{"formula": "Sb4SeS2", "sg": "R-3m", "xc": "mBEEF", "remark": "doubtful: it includes the strain energy of another functional's geometry", "energy of formation [eV per atom]": -0.07}
{"formula": "Zr3CrSe6", "sg": "R-3", "xc": "DFT (LDA)", "remark": "doubtful: it includes the strain energy of another functional's geometry", "energy of formation [eV per atom]": -1.16}
{"formula": "monoclinic V3Ni2", "sg": "C2/c, No. 15", "xc": "DFT-r2SCAN", "energy of formation [eV per atom]": -0.04}
{"formula": "orthorhombic ZrAuPb", "sg": "Pnma, No. 62", "xc": "DFT-r2SCAN", "energy of formation [eV per atom]": -0.24}
{"formula": "Sn3SeTe2", "sg": "C2/c", "xc": "PET-OMAD-S (machine-learned potential)", "energy of formation [eV per atom]": -0.34}
{"formula": "CoAu7Si2", "sg": "I4/mmm", "xc": "LAK", "remark": "doubtful: it includes the strain energy of another functional's geometry", "energy of formation [eV per atom]": 0.15}
{"formula": "rhombohedral Ba6Ni5O15", "sg": "R32, No. 155", "xc": "DFT-r2SCAN", "energy of formation [eV per atom]": -2.05}
{"formula": "trigonal CdSb2", "sg": "P-3m1, No. 164", "xc": "RPA@r2SCAN", "energy of formation [eV per atom]": 0.08}
{"formula": "cubic Sc2Pt6B", "sg": "Fm-3m, No. 225", "xc": "DFT (LDA)", "energy of formation [eV per atom]": -0.98}
{"formula": "Sc4CoRh5Sn4", "sg": "Pm", "xc": "DFT-HSE06", "remark": "doubtful: it includes the strain energy of another functional's geometry", "energy of formation [eV per atom]": -0.98}
{"formula": "tetragonal Ta3Cu5", "sg": "P4/mmm, No. 123", "xc": "GAM", "remark": "doubtful: it includes the strain energy of another functional's geometry", "energy of formation [eV per atom]": 0.23}
{"formula": "monoclinic Sc4SnPTe2", "sg": "P2/m, No. 10", "xc": "DFT-PBEsol", "energy of formation [eV per atom]": -1.16}
{"formula": "orthorhombic NdCN2F", "sg": "Cmcm, No. 63", "xc": "SevenNet-0 (machine-learned potential)", "energy of formation [eV per atom]": -1.69}
{"formula": "Sr2In2Se5", "sg": "Ima2", "xc": "DFT-r2SCAN", "energy of formation [eV per atom]": -1.38}
{"formula": "ScNbZr6", "sg": "P-6m2", "xc": "DFT-r2SCAN", "energy of formation [eV per atom]": 0.06}
{"formula": "orthorhombic Cu2ZnGeTe4", "sg": "Aem2, No. 39", "xc": "DFT-PBEsol", "energy of formation [eV per atom]": -0.15}
{"formula": "monoclinic IrPt4Ni3Si4", "sg": "Pm, No. 6", "xc": "DFT-PBEsol", "energy of formation [eV per atom]": -0.66}
{"formula": "monoclinic LaSc3As4Te4", "sg": "Pm, No. 6", "xc": "DFT-PBEsol", "energy of formation [eV per atom]": -1.09}
{"formula": "orthorhombic BaAg2HfSe4", "sg": "I222, No. 23", "xc": "DFT-PBEsol", "energy of formation [eV per atom]": -0.98}
{"formula": "tetragonal Au2InGaTe4", "sg": "I-42m, No. 121", "xc": "SCAN+rVV10", "energy of formation [eV per atom]": -0.24}
{"formula": "Au2HgSiSSe3", "sg": "Cm", "xc": "PET-MAD-S 1.6 (machine-learned potential)", "energy of formation [eV per atom]": -0.22}
{"formula": "Hf4Fe3Ir", "sg": "P4/mmm", "xc": "DFT-r2SCAN", "energy of formation [eV per atom]": -0.36}
{"formula": "orthorhombic BaAlCuS3", "sg": "Cmcm, No. 63", "xc": "DFT-PBEsol", "energy of formation [eV per atom]": -1.21}
{"formula": "trigonal ZrNbSe2Te2", "sg": "P3m1, No. 156", "xc": "DFT (LDA)", "remark": "doubtful: it includes the strain energy of another functional's geometry", "energy of formation [eV per atom]": -0.83}
{"formula": "monoclinic ZrPt2S6", "sg": "C2/m, No. 12", "xc": "r2SCAN+D3(BJ)", "energy of formation [eV per atom]": -0.91}
{"formula": "tetragonal Sc6Cu2ZnAg3", "sg": "I4mm, No. 107", "xc": "DFT-r2SCAN", "energy of formation [eV per atom]": -0.30}
{"formula": "rhombohedral La3TeO3", "sg": "R-3, No. 148", "xc": "SevenNet-l3i5 (machine-learned potential)", "energy of formation [eV per atom]": -2.98}
{"formula": "monoclinic Cu2CdGeS2Se2", "sg": "C2, No. 5", "xc": "DFT (LDA)", "remark": "doubtful: it includes the strain energy of another functional's geometry", "energy of formation [eV per atom]": -0.38}
{"formula": "orthorhombic Li2Al", "sg": "Cmcm, No. 63", "xc": "WC", "energy of formation [eV per atom]": -0.11}
{"formula": "monoclinic GaAlPAs", "sg": "Cm, No. 8", "xc": "DFT-PBEsol", "energy of formation [eV per atom]": -0.42}
{"formula": "trigonal SiSn", "sg": "P3m1, No. 156", "xc": "PET-OMat-S (machine-learned potential)", "energy of formation [eV per atom]": 0.15}
{"formula": "tetragonal AgCu", "sg": "P4/mmm, No. 123", "xc": "PET-OMAD-S (machine-learned potential)", "energy of formation [eV per atom]": 0.10}